DFT results

At the DFT (PBEsol) level, the (110) facet of ZrAlMoN3 (I4mm, #107) (thickness t = 8.6 Å) shows a work function of 3.1 eV. According to BEEF-vdW, Ca2Au4Zn3Sn (P-4m2, #115) has a density of states within about 0.4 eV of the Fermi level of 0.392 states/eV per atom. According to HSE06 hybrid DFT, an Al-on-Hg substitution (site 2 of 4) in ordered Hg0.875Zn0.125Te (Amm2, #38) (site fraction 1/14) has a calculated gap between filled and empty levels of 0.000 eV. At the r2SCAN meta-GGA level, a neutral Cu interstitial in SrSnP2O8 (P-3, #147) (36-atom simulation cell, with respect to the elemental phases) shows a defect formation energy of 3.6 eV.